Relaxed structures from a DFT study of the CsCl-type RhAl(110) / 7 atomic planes of N-terminated rock-salt TaN(111) / CsCl-type RhAl(110) junction

They can include metastable forms and reference structures, such as a clean host or a free molecule. Learned potentials proposed many of the starting structures, and made any amorphous part.

The stack (Al80N48Rh80Ta36), relaxed in r2SCAN under constraints:
244
Lattice="6.044 0 0 0 16.6176 0 0 0 41" pbc="T T F"
Al 1.511 1.108 5.138
Al 4.533 1.108 5.138
Rh 0 3.185 5.138
Rh 3.022 3.185 5.138
Al 1.511 5.262 5.138
Al 4.533 5.262 5.138
Rh 0 7.339 5.138
Rh 3.022 7.339 5.138
Al 1.511 9.417 5.138
Al 4.533 9.417 5.138
Rh 0 11.494 5.138
Rh 3.022 11.494 5.138
Al 1.511 13.571 5.138
Al 4.533 13.571 5.138
Rh 0 15.648 5.138
Rh 3.022 15.648 5.138
Rh 0 1.108 7.242
Rh 3.022 1.108 7.242
Al 1.511 3.185 7.242
Al 4.533 3.185 7.242
Rh 0 5.262 7.242
Rh 3.022 5.262 7.242
Al 1.511 7.339 7.242
Al 4.533 7.339 7.242
Rh 0 9.417 7.242
Rh 3.022 9.417 7.242
Al 1.511 11.494 7.242
Al 4.533 11.494 7.242
Rh 0 13.571 7.242
Rh 3.022 13.571 7.242
Al 1.511 15.648 7.242
Al 4.533 15.648 7.242
Al 1.511 1.119 9.292
Al 4.533 1.119 9.292
Rh 0.001 3.207 9.34
Rh 3.023 3.207 9.34
Al 1.511 5.256 9.343
Al 4.533 5.256 9.343
Al 1.511 9.421 9.289
Al 4.533 9.421 9.289
Rh 0 11.5 9.344
Rh 3.022 11.5 9.344
Rh 0 15.634 9.346
Rh 3.022 15.634 9.346
Rh 0 7.323 9.355
Rh 3.022 7.323 9.355
Al 1.511 13.556 9.386
Al 4.533 13.556 9.386
Rh 0 1.154 11.339
Rh 3.022 1.154 11.339
Rh 0.001 9.427 11.345
Rh 3.023 9.427 11.345
Al 1.511 15.619 11.434
Al 4.533 15.619 11.434
Al 1.511 3.208 11.527
Al 4.533 3.208 11.527
Rh 0 5.242 11.476
Rh 3.022 5.242 11.476
Al 1.511 7.305 11.489
Al 4.533 7.305 11.489
Al 1.511 11.533 11.517
Al 4.533 11.533 11.517
Rh 3.021 13.538 11.509
Rh 6.043 13.538 11.509
Al 1.511 1.078 13.32
Al 4.533 1.078 13.32
Al 1.512 9.38 13.294
Al 4.534 9.38 13.294
Rh 0 15.653 13.427
Rh 3.022 15.653 13.427
Al 1.511 5.278 13.595
Al 4.533 5.278 13.595
Rh 0 7.343 13.606
Rh 3.022 7.343 13.606
Rh 0.002 11.42 13.635
Rh 3.024 11.42 13.635
Rh 0.001 3.163 13.691
Rh 3.023 3.163 13.691
Al 1.511 13.665 13.935
Al 4.533 13.665 13.935
Ta 0 0.904 15.594
Ta 3.022 0.904 15.594
Ta 0.001 9.183 15.629
Ta 3.023 9.183 15.629
N 0 11.206 15.823
N 3.022 11.205 15.823
N 0.004 2.794 15.989
N 3.026 2.794 15.988
N 1.511 13.694 16.079
N 4.533 13.694 16.079
N 1.512 16.394 16.402
N 4.534 16.394 16.402
N 0.002 5.319 16.613
N 3.024 5.319 16.613
N 1.512 8.716 16.692
N 4.534 8.716 16.692
Ta 1.513 6.703 16.761
Ta 4.535 6.703 16.761
Ta 1.511 11.926 16.823
Ta 4.533 11.926 16.823
Ta 0 14.993 16.781
Ta 3.022 14.993 16.781
Ta 1.516 3.864 17.002
Ta 4.538 3.864 17.002
N 0.003 3.707 18.595
N 3.025 3.707 18.595
N 1.513 6.702 18.686
N 4.535 6.702 18.686
N 1.51 12.082 18.731
N 4.532 12.083 18.731
N 0.001 14.951 18.667
N 3.023 14.951 18.667
N 1.514 1.055 18.924
N 4.536 1.055 18.924
N 0 9.399 19.029
N 3.022 9.399 19.029
Ta 0.003 1.871 19.97
Ta 3.025 1.871 19.97
Ta 1.515 4.687 20.04
Ta 4.537 4.687 20.04
Ta 0 7.577 19.979
Ta 3.022 7.577 19.979
Ta 1.513 15.87 19.993
Ta 4.535 15.87 19.993
Ta 1.511 10.17 20.114
Ta 4.533 10.17 20.114
Ta 3.02 12.982 20.053
Ta 6.042 12.982 20.053
N 0.004 5.648 20.823
N 3.026 5.648 20.823
N 1.509 13.991 20.823
N 4.531 13.991 20.823
N 3.024 0.081 20.95
N 1.515 2.983 20.895
N 4.537 2.983 20.895
N 0.002 0.081 20.95
N 1.512 8.371 21.005
N 4.534 8.371 21.005
N 3.02 11.316 20.991
N 6.042 11.316 20.991
N 0.327 1.829 23.923
N 3.349 1.829 23.923
N 1.745 4.659 23.896
N 4.767 4.659 23.896
N 2.93 7.382 23.937
N 5.952 7.382 23.937
N 1.266 10.136 23.927
N 4.289 10.136 23.927
N 2.868 12.968 23.9
N 5.89 12.968 23.9
N 1.685 15.692 23.936
N 4.707 15.692 23.936
Ta 0.221 3.654 24.67
Ta 3.243 3.654 24.67
Ta 1.37 11.962 24.673
Ta 4.392 11.962 24.673
Ta 1.847 0.88 24.751
Ta 4.869 0.88 24.751
Ta 1.4 6.432 24.761
Ta 4.422 6.432 24.761
Ta 2.767 9.186 24.756
Ta 5.789 9.186 24.756
Ta 0.192 14.741 24.762
Ta 3.214 14.741 24.762
Rh 2.122 2.79 27.045
Rh 5.144 2.79 27.045
Rh 2.494 11.1 27.046
Rh 5.516 11.1 27.046
Al 0.745 4.934 27.127
Al 3.767 4.934 27.127
Rh 2.418 7.056 27.149
Rh 5.44 7.056 27.149
Al 0.847 13.243 27.13
Al 3.869 13.243 27.13
Rh 2.195 15.363 27.148
Rh 5.217 15.363 27.148
Al 0.622 0.755 27.219
Al 3.644 0.755 27.219
Al 0.971 9.065 27.222
Al 3.993 9.065 27.222
Al 0.719 2.862 29.207
Al 3.741 2.862 29.207
Rh 2.286 4.927 29.239
Rh 5.308 4.927 29.239
Al 0.854 7.013 29.247
Al 3.876 7.013 29.247
Al 0.874 11.171 29.208
Al 3.896 11.171 29.208
Rh 2.328 13.236 29.241
Rh 5.35 13.236 29.241
Al 0.739 15.322 29.246
Al 3.761 15.322 29.246
Rh 2.216 0.796 29.311
Rh 5.238 0.796 29.311
Rh 2.4 9.105 29.311
Rh 5.422 9.105 29.311
Al 0.762 0.789 31.386
Al 3.784 0.789 31.386
Rh 2.282 2.871 31.359
Rh 5.304 2.871 31.359
Al 0.789 4.935 31.361
Al 3.811 4.935 31.361
Rh 2.325 7.008 31.362
Rh 5.347 7.008 31.362
Al 0.831 9.098 31.386
Al 3.853 9.098 31.386
Rh 2.334 11.18 31.36
Rh 5.356 11.18 31.36
Al 0.804 13.244 31.361
Al 3.826 13.244 31.361
Rh 2.289 15.317 31.362
Rh 5.311 15.317 31.362
Rh 2.308 0.784 33.461
Rh 5.33 0.784 33.461
Al 0.797 2.861 33.461
Al 3.819 2.861 33.461
Rh 2.308 4.938 33.461
Rh 5.33 4.938 33.461
Al 0.797 7.016 33.461
Al 3.819 7.016 33.461
Rh 2.308 9.093 33.461
Rh 5.33 9.093 33.461
Al 0.797 11.17 33.461
Al 3.819 11.17 33.461
Rh 2.308 13.247 33.461
Rh 5.33 13.247 33.461
Al 0.797 15.324 33.461
Al 3.819 15.324 33.461
Al 0.797 0.784 35.565
Al 3.819 0.784 35.565
Rh 2.308 2.861 35.565
Rh 5.33 2.861 35.565
Al 0.797 4.938 35.565
Al 3.819 4.938 35.565
Rh 2.308 7.016 35.565
Rh 5.33 7.016 35.565
Al 0.797 9.093 35.565
Al 3.819 9.093 35.565
Rh 2.308 11.17 35.565
Rh 5.33 11.17 35.565
Al 0.797 13.247 35.565
Al 3.819 13.247 35.565
Rh 2.308 15.324 35.565
Rh 5.33 15.324 35.565

The stack (Al80N48Rh80Ta36), relaxed in r2SCAN under constraints:
244
Lattice="6.044 0 0 0 16.6176 0 0 0 41" pbc="T T F"
Al 1.511 0 5.61
Al 4.533 0 5.61
Rh 0 2.077 5.61
Rh 3.022 2.077 5.61
Al 1.511 4.154 5.61
Al 4.533 4.154 5.61
Rh 0 6.232 5.61
Rh 3.022 6.232 5.61
Al 1.511 8.309 5.61
Al 4.533 8.309 5.61
Rh 0 10.386 5.61
Rh 3.022 10.386 5.61
Al 1.511 12.463 5.61
Al 4.533 12.463 5.61
Rh 0 14.54 5.61
Rh 3.022 14.54 5.61
Rh 0 0 7.714
Rh 3.022 0 7.714
Al 1.511 2.077 7.714
Al 4.533 2.077 7.714
Rh 0 4.154 7.714
Rh 3.022 4.154 7.714
Al 1.511 6.232 7.714
Al 4.533 6.232 7.714
Rh 0 8.309 7.714
Rh 3.022 8.309 7.714
Al 1.511 10.386 7.714
Al 4.533 10.386 7.714
Rh 0 12.463 7.714
Rh 3.022 12.463 7.714
Al 1.511 14.54 7.714
Al 4.533 14.54 7.714
Al 1.512 0.026 9.767
Al 4.533 0.026 9.766
Rh 0 2.123 9.819
Rh 3.022 2.124 9.818
Al 1.509 8.268 9.846
Rh 3.021 10.35 9.787
Rh 0 10.352 9.797
Al 1.513 12.454 9.778
Al 4.533 12.454 9.779
Rh 0.001 14.549 9.763
Rh 3.024 14.547 9.769
Al 1.509 4.179 9.893
Al 4.533 4.179 9.892
Rh 3.021 6.217 9.866
Rh 6.043 6.21 9.853
Al 4.532 8.268 9.851
Rh 6.043 0.017 11.792
Rh 0.004 12.447 11.802
Rh 3.024 12.489 11.817
Al 1.479 14.533 11.848
Rh 3.025 16.613 11.796
Al 1.518 2.109 11.944
Al 4.524 2.108 11.945
Rh 0 8.273 11.925
Al 1.563 10.369 11.865
Al 4.479 10.369 11.859
Al 4.572 14.533 11.852
Rh 3.019 4.182 12.043
Rh 6.041 4.181 12.038
Rh 3.015 8.261 11.97
Al 1.5 6.223 12.113
Al 4.538 6.222 12.108
Rh 6.037 10.423 13.802
Rh 3.024 1.981 13.934
Rh 6.041 1.993 13.921
Rh 3.025 10.468 13.886
Rh 0.013 14.546 13.864
Rh 3.023 14.564 13.867
Al 1.491 16.596 13.866
Al 4.557 16.584 13.885
Al 1.513 12.504 14.019
Al 4.548 12.508 14.012
Rh 3.018 6.26 14.207
Rh 6.04 6.271 14.202
Al 4.508 8.376 14.176
Al 1.545 8.391 14.268
Al 1.504 4.086 14.395
Al 4.521 4.092 14.4
Ta 6.024 10.082 16.183
N 1.46 3.59 16.293
N 4.5 3.591 16.295
Ta 2.937 15.276 16.266
N 3.012 6.177 16.437
N 5.994 6.206 16.426
N 1.545 8.894 16.37
N 2.965 0.602 16.474
N 4.467 8.949 16.495
N 2.936 11.788 16.689
N 5.937 11.969 16.689
N 5.993 0.466 16.856
N 1.395 14.467 17.07
N 4.486 14.501 17.088
Ta 1.467 1.829 17.28
Ta 4.472 1.825 17.273
Ta 1.528 7.112 17.294
Ta 4.547 7.148 17.374
Ta 2.99 4.317 17.601
Ta 6.01 4.359 17.615
Ta 2.949 9.921 17.728
Ta 4.41 12.59 17.758
Ta 1.447 12.542 17.905
Ta 6 15.52 17.952
N 2.977 2.218 18.667
N 5.999 2.354 18.701
N 1.286 10.601 18.749
N 1.442 5.417 18.788
N 4.453 5.415 18.806
N 2.898 7.843 18.793
N 5.922 7.822 18.948
N 4.442 10.777 18.943
N 2.947 13.316 19.189
N 5.962 13.43 19.269
N 1.347 16.076 19.525
N 4.585 16.06 19.544
Ta 1.525 3.331 19.824
Ta 4.443 3.326 19.817
Ta 1.411 8.943 20.024
Ta 4.365 8.93 20.014
Ta 5.955 6.045 20.238
Ta 2.911 6.051 20.232
Ta 6.01 11.42 20.158
Ta 2.793 11.414 20.313
Ta 1.576 14.226 20.515
Ta 4.302 14.203 20.489
Ta 2.969 0.213 20.672
Ta 5.996 0.236 20.969
N 1.533 1.698 21.217
N 4.448 1.699 21.21
N 6.017 4.049 21.24
N 3.002 4.048 21.289
N 1.378 7.137 21.376
N 4.399 7.12 21.374
N 5.879 9.634 21.407
N 2.963 9.505 21.471
N 4.457 12.239 21.557
N 1.324 12.342 21.586
N 5.974 14.928 21.84
N 2.993 15.194 21.942
Ta 1.515 5.114 22.459
Ta 4.519 5.106 22.462
Ta 1.426 10.436 22.642
Ta 0.019 2.502 22.681
Ta 3.039 2.357 22.816
Ta 2.911 13.197 22.847
Ta 2.86 7.547 22.878
Ta 5.906 7.527 22.855
Ta 4.365 10.43 22.89
Ta 5.964 13.104 22.994
N 6.037 0.566 23.174
Ta 1.466 15.768 23.279
Ta 4.53 15.774 23.285
N 3.067 0.558 23.605
N 1.537 3.32 23.694
N 4.546 3.328 23.693
N 1.324 8.678 23.732
N 4.366 8.635 23.77
N 2.849 11.315 23.812
N 5.916 11.255 23.808
N 3.001 5.813 23.878
N 6.023 5.799 23.868
N 4.452 13.834 24.175
N 1.443 13.862 24.194
Al 3.547 0.729 25.608
Al 0.653 4.871 25.579
Al 3.678 4.868 25.576
Al 0.96 8.963 25.627
Al 0.55 0.731 25.746
Al 3.978 8.946 25.687
Rh 2.05 2.823 25.783
Rh 5.078 2.795 25.777
Rh 2.423 6.928 25.916
Rh 5.445 6.924 25.918
Rh 2.501 11.046 25.911
Rh 5.51 11.041 25.898
Al 0.878 13.083 25.909
Al 3.889 13.108 25.886
Rh 2.046 15.287 25.904
Rh 5.108 15.323 25.888
Al 3.694 2.796 27.842
Rh 2.203 0.735 27.881
Rh 5.211 0.738 27.904
Al 0.671 2.797 27.853
Rh 2.236 4.843 27.891
Rh 5.256 4.839 27.885
Al 0.82 6.927 27.894
Al 3.839 6.925 27.898
Rh 2.338 9.001 27.923
Rh 5.363 8.999 27.924
Al 0.856 11.057 27.922
Al 3.88 11.061 27.93
Rh 5.336 13.182 27.947
Al 0.691 15.275 27.936
Al 3.713 15.276 27.91
Rh 2.319 13.175 27.96
Al 0.73 0.721 29.99
Al 3.749 0.721 29.998
Rh 2.242 2.777 30
Rh 5.263 2.779 30.003
Al 0.747 4.848 29.976
Al 3.77 4.848 29.976
Rh 2.289 6.922 30.013
Rh 5.312 6.922 30.012
Al 0.795 8.997 29.998
Al 3.816 8.997 29.995
Rh 2.308 11.08 30.024
Rh 5.331 11.082 30.023
Al 0.778 13.165 30.026
Al 3.802 13.165 30.027
Rh 2.254 15.261 30.014
Rh 5.272 15.259 30.015
Rh 2.274 0.699 32.105
Rh 5.296 0.699 32.105
Al 0.763 2.776 32.105
Al 3.785 2.776 32.105
Rh 2.274 4.854 32.105
Rh 5.296 4.854 32.105
Al 0.763 6.931 32.105
Al 3.785 6.931 32.105
Rh 2.274 9.008 32.105
Rh 5.296 9.008 32.105
Al 0.763 11.085 32.105
Al 3.785 11.085 32.105
Rh 2.274 13.162 32.105
Rh 5.296 13.162 32.105
Al 0.763 15.24 32.105
Al 3.785 15.24 32.105
Al 0.763 0.699 34.208
Al 3.785 0.699 34.208
Rh 2.274 2.776 34.208
Rh 5.296 2.776 34.208
Al 0.763 4.854 34.208
Al 3.785 4.854 34.208
Rh 2.274 6.931 34.208
Rh 5.296 6.931 34.208
Al 0.763 9.008 34.208
Al 3.785 9.008 34.208
Rh 2.274 11.085 34.208
Rh 5.296 11.085 34.208
Al 0.763 13.162 34.208
Al 3.785 13.162 34.208
Rh 2.274 15.24 34.208
Rh 5.296 15.24 34.208

The stack (Al80N48Rh80Ta36), relaxed in r2SCAN under constraints:
244
Lattice="6.044 0 0 0 16.6176 0 0 0 41" pbc="T T F"
Al 1.511 0 6.5
Al 4.533 0 6.5
Rh 0 2.077 6.5
Rh 3.022 2.077 6.5
Al 1.511 4.154 6.5
Al 4.533 4.154 6.5
Rh 0 6.232 6.5
Rh 3.022 6.232 6.5
Al 1.511 8.309 6.5
Al 4.533 8.309 6.5
Rh 0 10.386 6.5
Rh 3.022 10.386 6.5
Al 1.511 12.463 6.5
Al 4.533 12.463 6.5
Rh 0 14.54 6.5
Rh 3.022 14.54 6.5
Rh 0 0 8.604
Rh 3.022 0 8.604
Al 1.511 2.077 8.604
Al 4.533 2.077 8.604
Rh 0 4.154 8.604
Rh 3.022 4.154 8.604
Al 1.511 6.232 8.604
Al 4.533 6.232 8.604
Rh 0 8.309 8.604
Rh 3.022 8.309 8.604
Al 1.511 10.386 8.604
Al 4.533 10.386 8.604
Rh 0 12.463 8.604
Rh 3.022 12.463 8.604
Al 1.511 14.54 8.604
Al 4.533 14.54 8.604
Al 1.48 0.011 10.714
Al 4.5 0.011 10.711
Rh 3.006 2.086 10.696
Rh 6.028 2.086 10.697
Al 1.526 4.16 10.732
Al 4.549 4.16 10.733
Rh 0.033 6.229 10.706
Rh 3.054 6.231 10.709
Al 1.547 8.288 10.711
Al 4.566 8.287 10.719
Rh 0.024 10.367 10.694
Rh 3.042 10.365 10.696
Al 1.494 12.46 10.682
Al 4.518 12.461 10.683
Rh 2.989 14.546 10.685
Rh 6.009 14.544 10.686
Rh 2.977 12.451 12.749
Rh 2.957 0.007 12.786
Rh 5.976 0.009 12.784
Al 1.456 2.084 12.81
Al 4.476 2.081 12.814
Rh 0.039 4.169 12.823
Rh 3.06 4.166 12.817
Rh 0.085 8.27 12.805
Rh 3.093 8.273 12.828
Al 1.583 10.35 12.8
Al 4.605 10.351 12.773
Rh 6.003 12.444 12.763
Al 1.416 14.564 12.779
Al 4.44 14.569 12.788
Al 1.602 6.212 12.867
Al 4.625 6.211 12.855
Rh 2.873 2.08 14.793
Rh 5.894 2.084 14.79
Rh 0.187 10.303 14.821
Rh 3.251 10.339 14.805
Al 1.407 12.517 14.825
Al 4.418 12.543 14.802
Rh 2.795 14.578 14.799
Rh 5.831 14.585 14.813
Rh 0.217 6.213 14.931
Rh 3.246 6.185 14.924
Al 1.318 0.063 15.018
Al 4.746 8.277 14.961
Al 4.335 0.046 15.081
Al 1.618 4.141 15.133
Al 4.642 4.138 15.129
Al 1.748 8.279 15.098
N 0.842 11.789 16.535
N 3.853 11.76 16.516
N 2.294 3.194 16.83
N 5.317 3.209 16.84
N 0.93 0.373 16.936
N 2.448 14.303 16.899
N 5.42 14.361 16.899
N 3.972 0.327 16.976
N 0.751 5.68 17.016
N 3.758 5.688 17.015
N 2.227 8.449 17.095
Ta 0.764 9.849 17.423
Ta 3.828 9.855 17.432
N 5.302 8.441 17.535
Ta 5.374 12.514 17.722
Ta 2.436 1.46 17.83
Ta 0.927 15.194 17.802
Ta 5.433 1.481 17.851
Ta 2.257 6.654 17.893
Ta 2.383 12.423 17.865
Ta 5.277 6.504 18.027
Ta 3.87 15.188 18.067
Ta 0.778 3.902 18.245
Ta 3.781 3.893 18.249
N 2.3 10.423 18.77
N 5.366 10.692 18.874
N 3.969 13.282 19.126
N 0.839 13.386 19.151
N 2.329 16.115 19.232
N 0.896 1.885 19.332
N 3.918 1.869 19.332
N 5.463 15.988 19.295
N 2.294 4.958 19.419
N 5.322 4.958 19.468
N 0.848 7.308 19.498
N 3.762 7.309 19.492
Ta 5.343 8.769 19.743
Ta 2.327 8.792 20.048
Ta 0.993 11.419 20.222
Ta 3.719 11.394 20.195
Ta 2.501 14.212 20.398
Ta 2.383 2.954 20.474
Ta 5.385 2.961 20.468
Ta 5.334 14.205 20.551
Ta 0.929 0.073 20.69
Ta 3.888 0.061 20.681
Ta 0.852 5.679 20.891
Ta 3.771 5.675 20.884
N 3.95 9.546 21.19
N 0.709 9.563 21.17
N 5.378 12.194 21.44
N 2.35 12.308 21.519
N 5.418 1.184 21.76
N 0.854 14.849 21.768
N 2.396 1.159 21.911
N 0.842 3.59 21.902
N 3.853 3.589 21.918
N 5.341 6.655 22.007
N 2.319 6.79 22.039
N 4.012 15.023 21.959
Ta 5.341 10.104 22.762
Ta 3.851 13.082 22.804
Ta 0.887 13.034 22.95
Ta 2.348 15.7 22.981
Ta 5.33 4.647 23.092
Ta 2.305 4.689 23.106
Ta 0.748 1.859 23.335
Ta 3.768 1.895 23.408
Ta 0.824 7.182 23.435
Ta 3.829 7.177 23.428
N 0.811 11.124 23.622
N 3.901 11.157 23.641
N 5.347 8.54 23.857
N 5.404 13.655 24.02
N 2.361 13.838 24.02
N 0.83 0.058 24.211
N 2.331 8.404 24.234
N 3.751 0.113 24.336
N 2.285 2.829 24.268
N 5.344 2.8 24.281
N 0.795 5.415 24.412
N 3.836 5.417 24.414
Ta 2.359 10.348 24.443
Ta 5.317 15.543 24.524
Al 0.774 4.915 26.308
Al 3.792 4.921 26.312
Al 3.75 0.616 26.438
Al 0.787 0.632 26.532
Rh 2.277 2.747 26.5
Rh 5.3 2.736 26.506
Al 0.747 13.117 26.695
Al 3.782 13.121 26.688
Rh 2.271 7.026 26.772
Rh 5.298 7.014 26.787
Al 0.738 9.04 26.824
Al 3.804 9.028 26.843
Rh 2.272 11.061 26.841
Rh 5.282 11.079 26.844
Rh 2.271 15.157 26.821
Rh 5.303 15.203 26.905
Al 0.758 2.785 28.599
Al 3.795 2.784 28.594
Rh 2.281 0.746 28.737
Rh 2.276 4.825 28.665
Rh 5.298 4.826 28.669
Rh 5.295 0.734 28.782
Al 0.771 6.899 28.763
Al 3.777 6.898 28.763
Al 0.817 15.256 28.848
Al 3.733 15.256 28.842
Rh 2.27 9.012 28.912
Rh 5.296 8.99 28.916
Al 0.723 11.092 28.856
Al 3.816 11.092 28.86
Rh 2.271 13.136 28.891
Rh 5.292 13.178 28.905
Rh 2.275 2.79 30.842
Al 0.763 4.828 30.815
Al 3.786 4.828 30.815
Al 0.763 0.739 30.857
Al 3.786 0.739 30.862
Rh 5.296 2.797 30.855
Rh 2.274 6.883 30.89
Rh 5.295 6.884 30.888
Al 0.763 8.981 30.942
Al 3.783 8.981 30.94
Rh 2.272 11.078 30.939
Rh 5.294 11.076 30.945
Al 0.762 13.171 30.929
Al 3.782 13.171 30.93
Rh 2.275 15.275 30.92
Rh 5.296 15.273 30.911
Rh 2.273 0.698 32.994
Rh 5.295 0.698 32.994
Al 0.762 2.775 32.994
Al 3.784 2.775 32.994
Rh 2.273 4.853 32.994
Rh 5.295 4.853 32.994
Al 0.762 6.93 32.994
Al 3.784 6.93 32.994
Rh 2.273 9.007 32.994
Rh 5.295 9.007 32.994
Al 0.762 11.084 32.994
Al 3.784 11.084 32.994
Rh 2.273 13.161 32.994
Rh 5.295 13.161 32.994
Al 0.762 15.239 32.994
Al 3.784 15.239 32.994
Al 0.762 0.698 35.097
Al 3.784 0.698 35.097
Rh 2.273 2.775 35.097
Rh 5.295 2.775 35.097
Al 0.762 4.853 35.097
Al 3.784 4.853 35.097
Rh 2.273 6.93 35.097
Rh 5.295 6.93 35.097
Al 0.762 9.007 35.097
Al 3.784 9.007 35.097
Rh 2.273 11.084 35.097
Rh 5.295 11.084 35.097
Al 0.762 13.161 35.097
Al 3.784 13.161 35.097
Rh 2.273 15.239 35.097
Rh 5.295 15.239 35.097
